DFT results

3-atom Ir cluster supported on α-cristobalite SiO2(101) with a single-silanol density of 4.9 nm⁻², lowest-energy flat-lying configuration by r²SCAN+rVV10 (remark: may include a change of the surface itself) => minimum Ir–Ir distance within the cluster 2.34 Å, min. distance to a surface oxygen atom 2.18 Å, overall charge state of the cluster from Bader charge analysis 0.00 e, net Hirshfeld spin moment of the cluster 2.9 Bohr magnetons, energy to detach the cluster from the support with its shape held frozen (positive if bound) 2.07 eV
6-atom Ir cluster on β-Si3N4(10-10) with 4.5 NH2 and 4.5 NH per nm², lowest-energy flat-lying configuration by r²SCAN+rVV10 (remark: may include a change of the surface itself; the program warned about an electronic state; the flat form isn't level) => minimum Ir–Ir distance within the cluster 2.31 Å, min. distance to a surface nitrogen atom 2.12 Å, overall charge state of the cluster from Bader charge analysis -0.39 e, net Hirshfeld spin moment of the cluster 0.0 Bohr magnetons, energy to detach the cluster from the support with its shape held frozen (positive if bound) 5.19 eV